Q: What does r²SCAN give for TaMn4Rh (F-43m)?
A: The average spin moment ms per Mn site including the moments it induces is 2.95 μB.